At the r2SCAN with half a core hole level, an O atom (neighbours In at 2.05 Å (which has 5 O), Zn at 2.05 Å (4 O), Zn at 2.06 Å (4 O), In at 2.16 Å (5 O); 2.5 Å from the defect) at an O vacancy (charge +2; the missing O was bonded to 2 In and 2 Zn; nearest metals In at 2.3 Å, In at 2.5 Å, Zn at 2.5 Å, Zn at 2.7 Å and Zn at 2.8 Å) in a-InGaZnO (In:Ga:Zn = 5:1:3) (remark: such values missed their lab check; a learned potential made the glass; includes a lasting rearrangement of the glass) shows a shift in the O K-edge absorption threshold with respect to the same atom without the defect of 0.43 eV and a shift in the center of gravity of the O K-edge absorption relative to the same atom without the defect of -0.24 eV.
According to PBEsol, wz-GaN:Mg,Mo with 6.25% Mg and 2.08% Mo as percentages of all cation sites (zero stress, one Ga₄₄Mg₃MoN₄₈ SQS supercell, coherent switching path through the planar layered-hexagonal structure) (remark: the same calculation in r2SCAN+rVV10 missed its lab check; real films switch at far lower fields) has an intrinsic coercive field from the maximum slope of the switching path, forward of 34.3 MV/cm and a theoretical intrinsic coercivity from the steepest slope of the polarization-reversal path, backward of 35.4 MV/cm.